{"compound": "ZnInGaO4", "space_group": "R3m", "system": "Sc on In's site, ordered model, neutral, 1e20 defects/cm³, averaged over directions", "method": "PBEsol (partly with r2SCAN force constants) + T-matrix and Boltzmann transport", "remark": "the same calculation in r2SCAN missed its lab check; the real, disordered material conducts heat much less well; probably a little high, from the phonon mesh", "κ_L reduction at room temperature [%]": 5.3, "300 K thermal resistivity rise due to defects [m K/kW]": 2.4}
{"compound": "the gas-phase dissociation ZnCl2(thf)⁺ → ZnCl(thf) + Cl⁺", "system": "thf: tetrahydrofuran", "method": "ωB97M-V//ωB97X-D3(BJ)", "remark": "not checked against measurements", "0 K dissociation energy [eV]": 7.84}
{"compound": "organosilicate glass (SiCOH) with one methyl group to each Si (modelled as Si22C22O33H66)", "system": "one He atom, at one cell's bottleneck, in a ring of 14 Si and 14 O atoms, centred 1.59 Å from the nearest atom of the undisturbed glass, closest contact He to H 2.17 Å, at the transition state", "method": "r2SCAN+rVV10", "remark": "the glass is a bond-switching model", "Bader charge on He [e]": -0.02, "largest shift in position of a host atom [Å]": 0.92, "strain energy stored in the glass [eV]": 0.13}
{"compound": "RuSi", "space_group": "Pm-3m", "system": "Cl trapped at a vacancy of Ru, Cl next to 6 Si and 2 Ru, including the vacancy's formation, Cl taken from Cl2 gas, removed Ru referred to the pure element", "method": "PBEsol on rescaled r2SCAN geometries", "remark": "not checked against measurements", "dissolution energy neglecting zero-point vibrations [eV]": 5.67, "solution energy E_sol with r²SCAN ZPE [eV]": 5.69}
{"compound": "the gas-phase reaction RhCp(CO)(CNMe) → RhCp(CO) + CNMe", "system": "CNMe: methyl isocyanide", "method": "a collision-limit estimate on PBE0-D3(BJ)", "remark": "not checked against measurements; a ground state's spin is unsure", "upper-bound log10 k(p→∞) at 200 °C, with k in s⁻¹": -9.0, "upper-bound log10 k(p→∞) at 300 °C, with k in s⁻¹": -4.4, "upper-bound log10 k(p→∞) at 400 °C, with k in s⁻¹": -1.1}
{"compound": "beta-Si3N4", "space_group": "P63/m", "system": "B on N's site, on the 2c site with 3 Si neighbours at a mean 1.73 Å", "method": "DD-RSH-CAM", "distance between B and its nearest neighbor Si in the -1 charge state [Å]": 1.86, "B off-site displacement, q = -1 [Å]": 0.01, "distance between B and its nearest neighbor Si in the -2 charge state [Å]": 1.80, "B off-site displacement, q = -2 [Å]": 0.02}
{"compound": "Al_Se defect in a free-standing 2H-MoSe2 monolayer", "method": "rev-vdW-DF2", "remark": "a lower bound, as the guest's own compounds aren't counted; not checked against measurements", "formation energy of the neutral defect under Mo-rich conditions, with μ_Al referenced to fcc Al [eV]": 2.36, "formation energy of the neutral defect under Se-rich conditions, with μ_Al referenced to fcc Al [eV]": 3.29}
{"compound": "gaseous NbFCl3", "system": "name: trichlorofluoroniobium", "method": "ωB97M-V without VV10//ωB97X-D3(BJ)", "remark": "not checked against measurements", "isotropic static electronic polarizability [Å³]": 12.5}